Calculations on a C vacancy near the interface of SiO2 on the (0001) and (000-1) faces of 4H-SiC (distance 3.1 Å into the 4H-SiC layer from interface 2, 4H-SiC C-face (000-1) / SiO2, site with 4 bonds to Si) with HISS (remark: one site in one model; the carrier is trapped on other atoms nearby; the same calculation in HSE06 missed its lab check) yield a transition level above valence band of 4H-SiC (+1/0) of 1.82 eV and a transition level above valence band of 4H-SiC (0/-1) of 2.96 eV.